Calculated properties

According to DFT (PBE), a (0001)-oriented film of gallium aluminum oxide (GaAlO3) (ca. 9 Å thick) has an ionization potential of 6.54 eV.
According to DFT (PBE), nickel sulfide (NiS) [P-3m1, trigonal] has a lattice constant a of 3.450 Å and a lattice constant c of 5.191 Å.
According to DFT (PBE), lonsdaleite Ge (0001) (slab thickness 10.0 Å, H-passivated) has a surface energy relative to the bulk and H2 molecules of 0.289 J/m².
According to DFT-LDA, N at the O position (N_O) (site 6 of 6) in beta′-MoO3 (1 of 24 replaced) has a net spin moment of the cell of 1 μB and a largest spin moment on one atom of 0.758 μB.